With rev-vdW-DF2, we obtain for orthorhombic Sr₃Ir (Cmcm) an exfoliation energy of 42.3 meV/Å².

Calculations on trigonal AlSiTe₃ (P-31m) with r²SCAN+rVV10 yield an exfoliation energy of 16.8 meV/Å².

With r²SCAN+rVV10, we obtain for orthorhombic Pb₃TiO₅ (Pmm2) an exfoliation energy of 59.4 meV/Å².